First-principles data

crystal & space group & case & method & remark & electronic density of states near the Fermi level (within about 0.4 eV) [states/eV per atom] \\
\hline
Ag$_4$GaSn & C2/m & neutral tin self-interstitial, calculated in a cell of 24 atoms & PBEsol & - & 0.281 \\
In$_5$AlN$_5$As & P1 & neutral indium vacancy (site 3 of 5), calculated in a cell of 24 atoms & HSEsol+SOC & doubtful: a missing or small moment may come from starting with too little spin, or none & 0.237 \\